Compound  Symmetry  Theory  Remark  Total energy with respect to the Immm structure [meV atom⁻¹]
trigonal Ce₂ZrO₆  P3̄m1, No. 164  CHGNet 0.3.0 (machine-learned potential)  -  1.90
zinc-blende indium monobismuthide  -  DFT-PBE  doubtful: it includes the strain energy of another functional's geometry  -16.50